HSE06 predicts that the phosphorus-vacancy pair (P(Si)–V(N)) in beta-Si₃N₄ (charge -3, spin 1/2, on the N site with 3 Si at a mean 1.74 Å, about Cs symmetry, nucleus: P with 2 Si at 2.16 Å, part of the defect and with the most spin) (remark: its atoms moved far from the named sites; the isotropic part lacks core polarization) has a ³¹P A-tensor principal component of least magnitude of 894 MHz, a middle principal phosphorus-31 HFC value by magnitude of 901 MHz and a strongest principal phosphorus-31 hyperfine coupling of 1486 MHz.
HSE06 predicts that the phosphorus-fluorine pair (P(Si)–Fᵢ) in quartz (SiO₂) in P3₂21 (charge +1, spin 1/2, about C1 symmetry, nucleus: P with 4 O at 1.51 to 1.53 Å, part of the defect, 6.15 Å from the atom with the most spin) (remark: HSE06, which gave the structure, may spread the hole too far; the isotropic part lacks core polarization) has a ³¹P A-tensor principal component of least magnitude of -0.14 MHz, a middle principal phosphorus-31 HFC value by magnitude of -0.23 MHz and a strongest principal phosphorus-31 hyperfine coupling of 0.29 MHz.